Simulation summary

Al₂CoTa(110) surface (space group No. 123), t_film = 8.0 Å by r2SCAN → specific surface energy 2.2 J m⁻²
AuCoIn₃(112̄0) surface (space group No. 156), t_film = 4.5 Å by optB88-vdW (remark: doubtful: it includes the strain energy of another functional's geometry) → specific surface energy 0.8 J m⁻²
LuSn₂(001) surface (space group No. 63), t_film = 6.4 Å by r2SCAN+SOC → specific surface energy 1.0 J m⁻²
ordered K₀.₆Na₀.₄I(010) surface (space group No. 71), t_film = 10.3 Å by LDA (remark: doubtful: it includes the strain energy of another functional's geometry) → specific surface energy 0.2 J m⁻²
Mg4Co (space group C2/c), (001) surface, 7.8 Å film by HSE06 (remark: doubtful: it includes the strain energy of another functional's geometry) → specific surface energy 0.8 J m⁻²
AsCaLi(001) surface (space group No. 62), t_film = 15.7 Å by MS0 (remark: doubtful: it includes the strain energy of another functional's geometry) → specific surface energy 0.9 J m⁻²
MgGa2Al2 (space group I4/mmm), (100) surface, 10.3 Å film by HISS (remark: doubtful: it includes the strain energy of another functional's geometry) → specific surface energy 0.9 J m⁻²
Sr6InAl (space group I4/mmm), (100) surface, 14.3 Å film by r2SCAN → specific surface energy 0.4 J m⁻²
Ta₄Ti₄W₃(110) surface (space group No. 12), t_film = 4.5 Å by PET-OMat-S (machine-learned potential) → specific surface energy 2.3 J m⁻²
CoPtW₂(100) surface (space group No. 139), t_film = 3.8 Å by r2SCAN+rVV10 → specific surface energy 3.3 J m⁻²
Bi₂SnZn(110) surface (space group No. 122), t_film = 9.1 Å by HSE12s (remark: doubtful: it includes the strain energy of another functional's geometry) → specific surface energy 0.4 J m⁻²
ScAgTe2O8 (space group Cmmm), (010) surface, 10.7 Å film by mBEEF (remark: doubtful: it includes the strain energy of another functional's geometry) → specific surface energy 0.2 J m⁻²
AlMnPt₂(110) surface (space group No. 123), t_film = 4.0 Å by HSE06 (remark: not the ground state; doubtful: it includes the strain energy of another functional's geometry) → specific surface energy 1.7 J m⁻²
AlMgNbRu(110) surface (space group No. 216), t_film = 4.4 Å by PBEsol → specific surface energy 1.9 J m⁻²
PuOF (plutonium oxyfluoride) (space group No. 129), (100)-oriented surface, t_film = 7.8 Å by PBEsol → specific surface energy 0.9 J m⁻²
CoMoNi₂Si₅(100) surface (space group No. 119), t_film = 7.5 Å by HSE06 (remark: doubtful: it includes the strain energy of another functional's geometry) → specific surface energy 1.8 J m⁻²
Cu₂In₃Mg₃Rh(101̄0) surface (space group No. 189), t_film = 19.7 Å by HSE06 (remark: doubtful: it includes the strain energy of another functional's geometry) → specific surface energy 0.8 J m⁻²
HfMnSb₂(101̄0) surface (space group No. 164), t_film = 3.4 Å by HSE12 (remark: doubtful: it includes the strain energy of another functional's geometry) → specific surface energy 1.0 J m⁻²
Al₅NiRu₄(101) surface (space group No. 123), t_film = 11.7 Å by PBEsol → specific surface energy 2.9 J m⁻²
Mg3ZnGa4 (space group Immm), (100) surface, 6.0 Å film by PBEsol → specific surface energy 0.7 J m⁻²
C₂HfSc₃Sn₂(112̄0) surface (space group No. 156), t_film = 8.3 Å by PET-MAD-S 1.6 (machine-learned potential) → specific surface energy 1.8 J m⁻²
ZrCo2Ni4 (space group I4/mmm), (101) surface, 3.7 Å film by HISS (remark: doubtful: it includes the strain energy of another functional's geometry) → specific surface energy 1.7 J m⁻²
AgSc₄Zr(110) surface (space group No. 123), t_film = 9.0 Å by LDA (remark: doubtful: it includes the strain energy of another functional's geometry) → specific surface energy 1.3 J m⁻²
Ga₂Ni₃Sc(101̄0) surface (space group No. 194), t_film = 7.0 Å by SCAN+rVV10 (remark: doubtful: it includes the strain energy of another functional's geometry) → specific surface energy 2.3 J m⁻²